Simulation summary

## aqueous V-O scission with F⁻ as the etching species (VO(OH)₂-OVO(OH)₂ cluster for V₂O₅), 3 further explicit waters, etchant at 1 mol/L, a path on which the metal first binds the new group
ωB97M-V/SMD//B3LYP-D4 results
remark: this method missed its lab check; the metal has fewer neighbors than in many solids, so may react far more easily than its film; the metal may hold too few waters; ωB97M-V's barriers on metals are below measured ones; forms with a further bridge, which can be much lower, were left out
gas-phase electronic part of the Gibbs energy barrier at 25 °C: 38.8 kJ/mol
continuum solvation part of the Gibbs energy barrier at 25 °C: -1.6 kJ/mol
zero-point part of the Gibbs energy barrier at 25 °C: -3.2 kJ/mol
thermal enthalpy part of the Gibbs energy barrier at 25 °C: 0.6 kJ/mol
entropic (-TΔS) part of the Gibbs energy barrier at 25 °C: -1.3 kJ/mol

## aqueous-phase rupture of the Zr–N linkage in Zr(OH)₃-NH₂, a molecular model of surface-oxidised zirconium nitride, by water alone, 3 further explicit waters, in pure water, hydrolysis
ωB97M-V/SMD//B3LYP-D4 results
remark: this method missed its lab check; the metal has fewer neighbors than in many solids, so may react far more easily than its film; the metal may hold too few waters; ωB97M-V's barriers on metals are below measured ones
gas-phase electronic part of the Gibbs energy barrier at 25 °C: 46.4 kJ/mol
continuum solvation part of the Gibbs energy barrier at 25 °C: -0.9 kJ/mol
zero-point part of the Gibbs energy barrier at 25 °C: 0.3 kJ/mol
thermal enthalpy part of the Gibbs energy barrier at 25 °C: -2.0 kJ/mol
entropic (-TΔS) part of the Gibbs energy barrier at 25 °C: 3.0 kJ/mol

## aqueous-phase reaction of water with SiH₃–OSiH₃ (hydrogen silsesquioxane cluster model) that breaks the Si–O bond, 3 further explicit waters, in pure water, associative path
ωB97M-V/SMD//B3LYP-D4 results
remark: this method missed its lab check
gas-phase electronic part of the Gibbs energy barrier at 25 °C: 81.6 kJ/mol
continuum solvation part of the Gibbs energy barrier at 25 °C: -39.6 kJ/mol
zero-point part of the Gibbs energy barrier at 25 °C: 3.3 kJ/mol
thermal enthalpy part of the Gibbs energy barrier at 25 °C: -2.8 kJ/mol
entropic (-TΔS) part of the Gibbs energy barrier at 25 °C: 45.7 kJ/mol

## combined attack of H₃PO₄(aq) and H₃O⁺(aq) that cleaves the Si–N bond in silicon nitride modeled as the cluster Si(OH)₃-NH₂, 3 further explicit waters, etchant at 1 mol/L, its parts already together, associative path
ωB97M-V/SMD//B3LYP-D4 results
remark: this method missed its lab check; ωB97M-V's Si-N barriers are far below those from measured etch rates
gas-phase electronic part of the Gibbs energy barrier at 25 °C: 28.8 kJ/mol
continuum solvation part of the Gibbs energy barrier at 25 °C: 12.2 kJ/mol
zero-point part of the Gibbs energy barrier at 25 °C: -14.4 kJ/mol
thermal enthalpy part of the Gibbs energy barrier at 25 °C: 2.9 kJ/mol
entropic (-TΔS) part of the Gibbs energy barrier at 25 °C: -6.2 kJ/mol

## aqueous cleavage of the Ge-Si bond of Ge(OSiH3)(SiH3)2-SiH3 (a cluster model of SiGe under its native oxide) by HF, 3 further explicit waters, etchant at 1 mol/L, direct path with no adduct
ωB97M-V/SMD//B3LYP-D4 results
remark: this method missed its lab check; ωB97M-V's barriers for Ge and SiGe are far above those from measured etch rates
gas-phase electronic part of the Gibbs energy barrier at 25 °C: 137.0 kJ/mol
continuum solvation part of the Gibbs energy barrier at 25 °C: -31.0 kJ/mol
zero-point part of the Gibbs energy barrier at 25 °C: -3.6 kJ/mol
thermal enthalpy part of the Gibbs energy barrier at 25 °C: 1.1 kJ/mol
entropic (-TΔS) part of the Gibbs energy barrier at 25 °C: 50.0 kJ/mol

## the aqueous cleavage of the Ti-O bond of Ti(OH)3-OTi(OH)3 (a cluster model of TiO2) by HF2⁻, 3 further explicit waters, etchant at 1 mol/L, a path on which the metal first binds the new group
ωB97M-V/SMD//B3LYP-D4 results
remark: this method missed its lab check; the metal has fewer neighbors than in many solids, so may react far more easily than its film; the metal may hold too few waters; ωB97M-V's barriers on metals are below measured ones; forms with a further bridge, which can be much lower, were left out
gas-phase electronic part of the Gibbs energy barrier at 25 °C: 72.1 kJ/mol
continuum solvation part of the Gibbs energy barrier at 25 °C: -23.1 kJ/mol
zero-point part of the Gibbs energy barrier at 25 °C: -4.8 kJ/mol
thermal enthalpy part of the Gibbs energy barrier at 25 °C: -5.3 kJ/mol
entropic (-TΔS) part of the Gibbs energy barrier at 25 °C: 11.1 kJ/mol

## hydrolysis of the Si–N bond in the silicon nitride cluster model Si(NH₂)(OH)₂-NH₂ by water in aqueous solution, 3 further explicit waters, in pure water, associative path
ωB97M-V/SMD//B3LYP-D4 results
remark: this method missed its lab check; ωB97M-V's Si-N barriers are far below those from measured etch rates
gas-phase electronic part of the Gibbs energy barrier at 25 °C: 26.1 kJ/mol
continuum solvation part of the Gibbs energy barrier at 25 °C: -22.7 kJ/mol
zero-point part of the Gibbs energy barrier at 25 °C: 7.0 kJ/mol
thermal enthalpy part of the Gibbs energy barrier at 25 °C: -4.1 kJ/mol
entropic (-TΔS) part of the Gibbs energy barrier at 25 °C: 50.6 kJ/mol

## the aqueous cleavage of the Si-C bond of SiF-CH2 at a corner of the cage Si4(CH2)6, whose other corners bear H (a cluster model of SiC) by F⁻, 3 further explicit waters, etchant at 1 mol/L, associative path
ωB97M-V/SMD//B3LYP-D4 results
remark: this method missed its lab check
gas-phase electronic part of the Gibbs energy barrier at 25 °C: 20.2 kJ/mol
continuum solvation part of the Gibbs energy barrier at 25 °C: 91.2 kJ/mol
zero-point part of the Gibbs energy barrier at 25 °C: -1.4 kJ/mol
thermal enthalpy part of the Gibbs energy barrier at 25 °C: 0.2 kJ/mol
entropic (-TΔS) part of the Gibbs energy barrier at 25 °C: 54.4 kJ/mol